Compound & Symmetry & Functional & Result & observed \\
\hline
RbNa$_{2}$PuI$_{6}$ & #146 & r²SCAN+rVV10 & theoretical minimum direct band gap 1.05 eV; theoretical band-gap energy (incl. SOC) 0.90 eV & - \\
AgCu$_{5}$Cl$_{12}$ & #2 & r²SCAN+rVV10 & hole effective mass along a direction 6° from [110] 0.75 mₑ; hole band mass in a direction inclined at 22° to [100] 3.1 mₑ & - \\
Tl2GeTe3 & Pnma & r²SCAN+rVV10 & E_above_hull 0.0 meV atom⁻¹; E$_{coh}$ per atom 2.96 eV/atom; density 7.39 g/cm^3; E$_{form}$ (SOC) -0.207 eV/atom & Tl2GeTe3 (orthorhombic): density 7.61 g/cm³ (single crystal, calculated from lattice parameters, X-ray) \\
SrLa3V4O16 & P-4m2 & DFT-HSE06 & largest sphere-integrated O moment magnitude 0.21 μ_B; largest sphere-integrated V moment magnitude 0.14 μ_B & - \\
CsHB2P2O9 & P21/c & DFT-r2SCAN & ⟨q$_{Bader}$⟩(Cs) 0.93 e; ⟨q$_{Bader}$⟩(H) 0.68 e; ⟨q$_{Bader}$⟩(B) 2.46 e; ⟨q$_{Bader}$⟩(P) 3.90 e; ⟨q$_{Bader}$⟩(O) -1.59 e & - \\
WMo$_{2}$ & #164 & DFT-r2SCAN & color coordinate L* 81; a* (CIELAB colour) 1; b* 0.00; chroma (C*$_{ab}$) 1 & - \\
Ba$_{4}$CePu$_{3}$O$_{12}$ & #8 & r²SCAN+U & unsigned on-site spin magnetic moment (Pu, w/ SOC) 3.38 μ_B; total spin magnetization with SOC 11.52 μB per formula unit & - \\
TiVB4 & P6/mmm & DFT-r2SCAN & electronic DOS at the Fermi energy 0.31 per eV per atom & - \\
In7S10 & R32 & r²SCAN+rVV10 shifted to the HSE06 gap & theoretical excess of the optical onset over the energy gap 0.19 eV; direct absorption edge (α = 10 μm⁻¹) 3.59 eV; α at 589 nm (direct transitions only) 0.00 per μm; η$_{max}$ of an ideal 0.5 μm thick solar cell (direct transitions only) 6.4 % & - \\
MgAg$_{6}$Al$_{6}$ & #191 & DFT-r2SCAN & magnitude of the Al quadrupole coupling constant 1.60 MHz; highest Al NQR frequency 0.444 MHz & - \\
Y$_{4}$ScIn$_{2}$ & #166 & DFT-r2SCAN & maximum ρλ over the transport axes 30.5 ×10⁻¹⁶ Ω m²; spin polarisation of the current 48 % & - \\
C$_{10}$H$_{13}$NO$_{6}$ & #1 & r²SCAN+rVV10 & effective mass of electrons at an angle of 4° to the crystallographic a axis 3.8 mₑ; conduction-band effective mass 5° off the ac-plane normal 28 mₑ & - \\